Calculated properties

| Compound | Space group | Functional | Theoretical smallest direct gap [eV] |
|---|---|---|---|
| HgSc2SeTe3 | P1, no. 1 | HSE06 | 2.073 |
| CdZnAl4O8 | F-43m, no. 216 | PBEsol | 3.217 |